DFT results

* a-InGaO (In:Ga = 3:1), In atom (bonded to 6 O; 3.98 Å from the defect) at interstitial H (charge -1; as H on metal; nearest metals In at 1.8 Å, In at 2.1 Å, In at 2.8 Å, In at 2.9 Å and In at 3.5 Å): HSE06 on r²SCAN geometries (remark: such values missed their lab check, which had only other elements; a learned potential made the glass; usually not the lowest form at this charge) ¹¹⁵In nuclear quadrupole coupling constant (C_Q) 192 MHz
* amorphous In-Ga-Zn-O (In:Ga:Zn = 2:1:2), In atom (bonded to 5 O at 2.08 to 2.25 Å), quenched structure 6, no defects: HSE06 on r²SCAN geometries (remark: such values missed their lab check, which had only other elements; a learned potential made the glass) ¹¹⁵In nuclear quadrupole coupling constant (C_Q) 131 MHz
* amorphous In-Ga-Zn-O (In:Ga:Zn = 4:1:1), In atom (bonded to 5 O; to 6 O without the defect; 2.29 Å from the defect) at an O vacancy (charge +2; the missing O was bonded to 3 In and 2 Zn; nearest metals In at 2.3 Å, Zn at 2.5 Å, In at 2.5 Å, Zn at 2.5 Å and In at 2.6 Å): DFT (r2SCAN) (remark: such values missed their lab check, which had only other elements; a learned potential made the glass; includes a lasting rearrangement of the glass) ¹¹⁵In nuclear quadrupole coupling constant (C_Q) 187 MHz, asymmetry parameter η of the electric field gradient tensor 0.08
* amorphous In-Ga-Zn-O (In:Ga:Zn = 1:2:1), In atom (bonded to 5 O; 3.59 Å from the defect) at an O vacancy (charge 0; the missing O was bonded to 2 Ga and 1 Zn; nearest metals Ga at 1.6 Å, Ga at 1.9 Å, Zn at 2.6 Å, Ga at 3.0 Å and Ga at 3.1 Å): HSE06 on r²SCAN geometries (remark: such values missed their lab check, which had only other elements; a learned potential made the glass) ¹¹⁵In nuclear quadrupole coupling constant (C_Q) -71 MHz
* amorphous In-Zn oxide (In:Zn = 5:1), In atom (neighbours O at 2.07, 2.11, 2.11, 2.21 and 2.47 Å; nearest metal In at 3.05 Å; 2.14 Å from the defect) at an O vacancy (charge +2; the missing O was bonded to 3 In; nearest metals In at 2.1 Å, In at 2.1 Å, In at 2.7 Å, Zn at 3.0 Å and In at 3.8 Å): HSE06 on r²SCAN geometries (remark: such values missed their lab check, which had only other elements; a learned potential made the glass) ¹¹⁵In nuclear quadrupole coupling constant (C_Q) -356 MHz, asymmetry parameter η of the electric field gradient tensor 0.76
* amorphous In-Ga-Zn oxide (In:Ga:Zn = 3:2:1), In atom (bonded to 5 O; to 6 O without the defect; 3.87 Å from the defect) at an O vacancy holding one H (charge -1; as H on metal; the missing O was bonded to 1 In, 1 Ga and 2 Zn; nearest metals Ga at 1.8 Å, Zn at 2.1 Å, In at 2.4 Å, Zn at 2.7 Å and Ga at 3.2 Å): LAK on r²SCAN geometries (remark: such values missed their lab check, which had only other elements; a learned potential made the glass; it may ionize in a larger cell; metals trap two of the electrons, and in HSE06 such forms are almost never as stable as charge +1) ¹¹⁵In nuclear quadrupole coupling constant (C_Q) 201 MHz
* InGaZnO4 with an amorphous structure, In atom (bonded to 5 O; 2.80 Å from the defect) at an O vacancy with one H 2.7 Å away (charge -1; as H on metal; the missing O was bonded to 1 In and 2 Zn; the metals nearest to the vacant site are Zn at 1.2 Å, Zn at 1.8 Å, In at 2.3 Å, Ga at 2.9 Å and Ga at 2.9 Å): LAK on r²SCAN geometries (remark: such values missed their lab check, which had only other elements; a learned potential made the glass; metals trap two of the electrons, and in HSE06 such forms are almost never as stable as charge +1) ¹¹⁵In nuclear quadrupole coupling constant (C_Q) 236 MHz
* amorphous In-Ga-Zn-O (In:Ga:Zn = 3:1:1), In atom (bonded to 6 O; 3.69 Å from the defect) at an O vacancy holding two H (charge 0; as two H on metals; the missing O was bonded to 2 In and 1 Ga; nearest metals In at 1.8 Å, Ga at 2.0 Å, In at 2.9 Å, Zn at 3.1 Å and In at 3.3 Å): HSE06 on r²SCAN geometries (remark: such values missed their lab check, which had only other elements; a learned potential made the glass; includes a lasting rearrangement of the glass) ¹¹⁵In nuclear quadrupole coupling constant (C_Q) 261 MHz
* amorphous In-Zn oxide (In:Zn = 2:1), In atom (bonded to 6 O; 3.49 Å from the defect) at an O vacancy with one H 3.3 Å away (charge -1; as H on metal; the missing O was bonded to 3 In and 1 Zn; the metals nearest to the vacant site are In at 1.8 Å, In at 1.9 Å, In at 2.0 Å, In at 3.4 Å and In at 3.5 Å): DFT (r2SCAN) (remark: such values missed their lab check, which had only other elements; a learned potential made the glass; metals trap two of the electrons, and in HSE06 such forms are almost never as stable as charge +1) ¹¹⁵In nuclear quadrupole coupling constant (C_Q) 169 MHz, asymmetry parameter η of the electric field gradient tensor 0.64
* amorphous In-Ga-Zn-O (In:Ga:Zn = 2:1:3), In atom (bonded to 5 O; to 6 O without the defect; 2.49 Å from the defect) at an O vacancy holding two H (charge +2; as one H on metal and a hydroxyl; the missing O was bonded to 4 In; nearest metals In at 2.2 Å, In at 2.2 Å, In at 2.5 Å, Zn at 3.0 Å and In at 3.1 Å): DFT (r2SCAN) (remark: such values missed their lab check, which had only other elements; a learned potential made the glass; includes a lasting rearrangement of the glass) ¹¹⁵In nuclear quadrupole coupling constant (C_Q) 269 MHz, asymmetry parameter η of the electric field gradient tensor 0.89
* a-InGaO (In:Ga = 2:1), In atom (bonded to 6 O; to 5 O without the defect; 3.84 Å from the defect) at an O vacancy holding one H (charge -1; as H on metal; the missing O was bonded to 1 In and 2 Ga; nearest metals Ga at 1.8 Å, Ga at 2.0 Å, In at 2.4 Å, Ga at 2.8 Å and In at 3.1 Å): DFT (r2SCAN) (remark: such values missed their lab check, which had only other elements; a learned potential made the glass; it may ionize in a larger cell; metals trap two of the electrons, and in HSE06 such forms are almost never as stable as charge +1) ¹¹⁵In nuclear quadrupole coupling constant (C_Q) 307 MHz, asymmetry parameter η of the electric field gradient tensor 0.36
* a-InZnO (In:Zn = 1:3), In atom (bonded to 5 O; 3.81 Å from the defect) at interstitial H (charge -1; as a hydroxyl; nearest metals Zn at 2.3 Å, Zn at 2.4 Å, Zn at 2.5 Å, Zn at 2.5 Å and Zn at 2.5 Å): LAK on r²SCAN geometries (remark: such values missed their lab check, which had only other elements; a learned potential made the glass; it may ionize in a larger cell; metals trap two of the electrons, and in HSE06 such forms are almost never as stable as charge +1) ¹¹⁵In nuclear quadrupole coupling constant (C_Q) 173 MHz
* a-InZnO (In:Zn = 1:5), In atom (bonded to 6 O at 2.15 to 2.30 Å), quenched structure 6, no defects: HSE06 on r²SCAN geometries (remark: such values missed their lab check, which had only other elements; a learned potential made the glass) ¹¹⁵In nuclear quadrupole coupling constant (C_Q) 147 MHz
* amorphous In-Ga-Zn oxide (In:Ga:Zn = 2:3:1), In atom (bonded to 5 O; 3.98 Å from the defect) at an O vacancy holding two H (charge +2; as one H on metal and a hydroxyl; the missing O was bonded to 1 In and 2 Ga; nearest metals Ga at 1.8 Å, In at 2.2 Å, Ga at 2.5 Å, Ga at 3.4 Å and Ga at 3.8 Å): DFT (r2SCAN) (remark: such values missed their lab check, which had only other elements; a learned potential made the glass) ¹¹⁵In nuclear quadrupole coupling constant (C_Q) 213 MHz, asymmetry parameter η of the electric field gradient tensor 0.51
* a-InZnO (In:Zn = 1:2), In atom (bonded to 6 O; 3.69 Å from the defect) at an O vacancy holding two H (charge 0; as two H on metals; the missing O was bonded to 2 In and 2 Zn; nearest metals In at 2.1 Å, Zn at 2.2 Å, Zn at 2.4 Å, In at 2.8 Å and Zn at 3.0 Å): HSE06 on r²SCAN geometries (remark: such values missed their lab check, which had only other elements; a learned potential made the glass; includes a lasting rearrangement of the glass; the sign means little, as η is near 1) ¹¹⁵In nuclear quadrupole coupling constant (C_Q) -205 MHz
* In2O3 with an amorphous structure, In atom (bonded to 6 O at 2.14 to 2.27 Å), quenched structure 7, no defects: DFT (r2SCAN) (remark: such values missed their lab check, which had only other elements; a learned potential made the glass) ¹¹⁵In nuclear quadrupole coupling constant (C_Q) 122 MHz, asymmetry parameter η of the electric field gradient tensor 0.77